Mg₂ZrAl (space group P4/mmm) / r2SCAN meta-GGA (remark: metallic, and in good metals electrons carry most of the heat) / bulk over shear modulus: 1.39 / longitudinal sound speed: 6.46 km/s / transverse sound speed: 3.91 km/s / mean sound speed: 4.32 km/s / Debye temperature: 475 K / minimum lattice thermal conductivity: 1.1 W/(m K)
RbK₂Gd(AsO₄)₂ (space group P3̄m1) / HSE06 hybrid DFT / calculated band gap: 5.8 eV
Y5Pd4Zn (space group P4/mmm) / r2SCAN meta-GGA / colour CIELAB (L*): 75 / colour CIELAB (a*): 3 / colour CIELAB (b*): 17 / colour CIELAB (C*): 17
PaF₄ (space group P4̄2₁c) / r2SCAN meta-GGA / magnetisation: 0.17 T
Ca4Ni3C5 (space group C2/m) / r2SCAN meta-GGA / elastic constant (C44): 33.8 GPa / elastic constant (C55): 79.9 GPa / elastic constant (C66): 14.8 GPa / elastic constant (C15): -20.4 GPa / elastic constant (C25): -0.9 GPa / elastic constant (C35): -18.5 GPa
Sc₄MgPdZn₂ (space group R3̄m) / r2SCAN meta-GGA / states at the Fermi level: 0.64 per eV per atom
NbCoIr₂ (space group Amm2) / r2SCAN meta-GGA / field gradient Vzz (Co): 2.17 ×10²¹ V/m² / field gradient's asymmetry (Co): 0.68 / quadrupole coupling size (Co): 22.1 MHz / highest NQR line (Co): 4.50 MHz
Cd₂CoBr₆ (space group P3̄1m) / r2SCAN+U+rVV10 shifted to the HSE06 gap / onset of direct absorption at 1 per μm: 3.82 eV / calculated onset above band gap: 0.22 eV / onset of direct absorption at 10 per μm: 4.83 eV / direct absorption at 589 nm: 0.00 per μm / efficiency of an ideal solar cell 0.5 μm thick by direct absorption: 0.3 %
Y4Sn3 (space group I-43d) / r2SCAN meta-GGA / wavelength (dip in reflectance): 480 nm / reflectance (dip in reflectance): 39 %
Na₃ScRh₂O₆ (space group C2/m) / r2SCAN meta-GGA / electron mass (normal to the ab plane): 1.8 m_e / electron mass (along a): 1.9 m_e / electron mass (along b): 2.0 m_e
Cs2Ag2MgBr6 (space group R-3m) / r2SCAN+rVV10 / nearest neighbours (Ag–Br): 2.57 Å / nearest neighbours (Mg–Br): 2.66 Å / nearest neighbours (Cs–Ag): 3.61 Å
Rb₃USn₂S₆ (space group C2/m) / r2SCAN+rVV10 shifted to the HSE06 gap / calculated onset above band gap: 0.26 eV / onset of direct absorption at 10 per μm: 2.37 eV / direct absorption at 589 nm: 4.9 per μm / efficiency of an ideal solar cell 0.5 μm thick by direct absorption: 20.5 %